Simulation summary

Formula; Space group; System; Functional; Remark; Result
the transition state of the gas-phase protolysis B(CH3)3 + CH3OH → B(CH3)2(OCH3) + CH4; -; singlet path; ωB97X-D3(BJ); -; "B-C distance (breaking bond) 1.82 Å; B-C Mayer bond order (breaking bond) 0.73; H-O distance (breaking bond) 1.23 Å; H-O Mayer bond order (breaking bond) 0.43; B-O distance (forming bond) 1.61 Å; B-O Mayer bond order (forming bond) 0.68"
gaseous PtHMe(cod); -; name: (1,5-cyclooctadiene)hydrido(methyl)platinum; ωB97X-D3(BJ); -; "Hirshfeld charge on the Pt atom 0.27 e; Hirshfeld charge on the lone H on the central Pt -0.11 e; Hirshfeld charge on the methyl ligand -0.22 e; Hirshfeld charge on the 1,5-cyclooctadiene ligand 0.05 e"
amorphous In-Ga-Zn-O (In:Ga:Zn = 1:3:2); -; O atom (neighbours Ga at 1.88 Å (which has 4 O), Ga at 2.00 Å (4 O), Zn at 2.12 Å (5 O), In at 2.29 Å (5 O)), melt-quench model no. 6, without defects, 1 eV smearing, energy calibration from the experimental ZnO peak position; LAK with a full core hole on r2SCAN geometries; "not checked against measurements; a learned potential made the glass"; "peak cross-section of the O K-edge absorption (1st of 3 peaks) 1.03 Mb; peak cross-section of the O K-edge absorption (2nd of 3 peaks) 1.11 Mb; peak cross-section of the O K-edge absorption (3rd of 3 peaks) 0.83 Mb"
wurtzite AlN; P63mc, No. 186; substitutional calcium on the aluminum site (Ca_{Al}), charge 0, spin 1/2, about Cs symmetry, nucleus: Al with 4 N at 1.86 to 1.94 Å, 1.94 Å from the atom with the most spin; HSE; the isotropic part lacks core polarization; "isotropic ²⁷Al hyperfine coupling a -21.6 MHz; axial ²⁷Al hyperfine coupling b (A∥ = a + 2b) 0.93 MHz"
bare Pt(111) slab; -; "C atom (in C4O4W; bonded to O and W; one of 4 alike) of the adsorbed product of the step W(CO)5* → W(CO)4* + CO* (earlier: W(CO)6 dissociates at its bond to CO), surface concentration Γ = 0.94 nm⁻²"; r2SCAN on r2SCAN+rVV10 geometries; "the program warned about the relaxation's electronic state; the product may have lower forms"; "Bader charge of C (ground state) 0.87 e; Bader charge of C (with the core hole, counting its charge) 0.22 e; adsorbate's gain of Bader electrons with the core hole (which overstates the charge transfer) 0.87; range of the initial-state C 1s shifts over the like atoms (highest less lowest) 0.31 eV"
F-modified Al(111) (10.9 F nm⁻² added to the bare surface); -; recoil ejection of AlF from the surface, one run with AlF recoiling as a unit at an initial 8.323 eV along the outward normal, bound to the surface by 4 Al–F bonds, its Al starting 1.55 Å below the uppermost atom, 0.83 nm² supercell at 0 K; r2SCAN molecular dynamics; -; "angle of its flight from the normal (as the AlF2 comes clear) 40 degrees; kinetic energy of its lateral motion (as the AlF2 comes clear) 0.23 eV; kinetic energy of its rotation and vibration (as the AlF2 comes clear) 0.39 eV; kinetic energy of the slab (as the AlF2 comes clear) 0.66 eV; largest displacement in the slab (as the AlF2 comes clear) 1.30 Å"
baddeleyite-type HfO2; -; substitutional tantalum on the hafnium site paired with substitutional silicon on the hafnium site (Ta_{Hf}–Si_{Hf}), charge +1, atom: Ta with 7 O at 1.96 to 2.24 Å, part of the defect; r²SCAN; -; Bader charge of Ta (ground state) 2.95 e
α-Al2O3; -; substitutional silicon on the aluminum site paired with substitutional magnesium on the aluminum site (Si_{Al}–Mg_{Al}), charge -1, spin 1/2, about C1 symmetry, nucleus: Al with 6 O at 1.83 to 2.01 Å, 3.37 Å from the atom with the most spin; PBEsol on HSE06 geometries; "this charge is never the stable one; the isotropic part lacks core polarization"; "isotropic ²⁷Al hyperfine coupling a 31.1 MHz; axial ²⁷Al hyperfine coupling b (A∥ = a + 2b) 1.19 MHz"